DFT results

Mn4CoRu [Cmmm] / DFT (r2SCAN) / imaginary part of the interband dielectric function at 0.5 eV: 25 / imaginary part of the interband dielectric function at 0.75 eV: 32 / imaginary part of the interband dielectric function at 1 eV: 30 / imaginary part of the interband dielectric function at 1.25 eV: 31 / imaginary part of the interband dielectric function at 1.5 eV: 34 / imaginary part of the interband dielectric function at 2 eV: 31
cubic La6Mg2CO [Fm-3m] / DFT (r2SCAN) / imaginary part of the interband dielectric function at 0.5 eV: 40 / imaginary part of the interband dielectric function at 0.75 eV: 16 / imaginary part of the interband dielectric function at 1 eV: 10 / imaginary part of the interband dielectric function at 1.25 eV: 18 / imaginary part of the interband dielectric function at 1.5 eV: 22 / imaginary part of the interband dielectric function at 2 eV: 17